Calculated properties

single Mo adatom at a triangular-microfacet step edge (B step) on the (111) face of Pd
functional: r²SCAN+rVV10
remark: this method missed its lab check on barriers; the adatom is metastable, as it's lower once it enters or rearranges the surface; functionals disagree on its spin; the slab's magnetism may be an artefact
Ed on the upper terrace (hop mechanism): 0.091 eV
hopping activation energy along the base of the step: 0.438 eV
energy barrier for an adatom at the upper step edge to hop down to the lower terrace: 0.741 eV
ES barrier for descent by hopping, E_saddle(step) − E_saddle(terrace): 0.688 eV
Eex for descent of the step (from the upper edge): 0.002 eV
Schwoebel barrier for exchange at the step edge (descent saddle less terrace saddle): -0.051 eV